β-Si3N4(0001) surface terminated with 6.0 OH nm⁻² and 6.0 NH nm⁻², reaction O-H* + Ru(EtCp)(dmpd) → O-Ru(EtCp)* + Hdmpd (Ru(EtCp)(dmpd) = (2,4-dimethylpentadienyl)(ethylcyclopentadienyl)ruthenium), simulation cell cross-section 1.50 nm²; HSE06-D3(BJ)//r2SCAN+rVV10 (remark: r2SCAN+rVV10 missed its lab check on barriers; the slab has a lower form); activation barrier (from the adsorbed state): 1.19 eV; transition-state energy (relative to the separated reactants): 0.13 eV